DFT results

non-crystalline SiO2 carrying 4.1 Si-CH3 terminations per nm² of surface, surface Si atom (bonded to 4 O, and to C of the adsorbate; 3.3 Å below the adsorbate-free surface's top heavy atom) beside intact adsorbed 1,3-dimethylimidazol-2-ylidene, 0.69 nm⁻² coverage
functional: r²SCAN on r²SCAN+rVV10 geometries
remark: one small patch, and a learned potential made the glass
ground-state partial charge on Si from Bader analysis: 3.20 e
Bader atomic charge q(Si) in the core-hole final state, hole charge counted: 3.22 e

Si(100)-p(2×2) (clean, buckled dimers), surface Si atom (bonded to 3 Si, and to Pt of the adsorbate; 0.2 Å below the adsorbate-free surface's top heavy atom) beside intact adsorbed Pt(MeCp)Me3, 0.85 nm⁻² coverage
functional: r²SCAN on r²SCAN+rVV10 geometries
remark: partly dissociated, with a bond stretched by over 18%; at best metastable, as a reacted form is lower
ground-state partial charge on Si from Bader analysis: 0.40 e
Bader atomic charge q(Si) in the core-hole final state, hole charge counted: -1.09 e